Crystal; Symmetry; System; Method; Remark; Initial slope dρ_H/dB of the ordinary Hall resistivity at 295 K (negative if electron-like) [×10⁻¹⁰ m³/C]
WAl12; Im-3; r2SCAN structure; PBEsol + Boltzmann transport with a constant mean free path; the same calculation in r2SCAN missed its lab check; -5.30